Computed values

| Crystal | Symmetry | Method | Maximum ρλ over the transport axes [×10⁻¹⁶ Ω m²] |
|---|---|---|---|
| monoclinic Ca3CuSn3 | C2/m, no. 12 | DFT-r2SCAN | 77.7 |
| FeZn5 | Cmmm | DFT-r2SCAN | 55.9 |
| orthorhombic BaNiZn | Pnma, no. 62 | DFT-r2SCAN | 50.8 |
| rhombohedral ordered YGa1.5Al1.5 | R-3m, no. 166 | DFT-r2SCAN | 27.6 |